Computed values

The (0001) surface of β-Si3N4 (P63/m) (7.3 Å film) was studied in RPBE, where its EA equals 3.8 eV. In experiments on Si3N4 (amorphous), the electron affinity is 2 eV.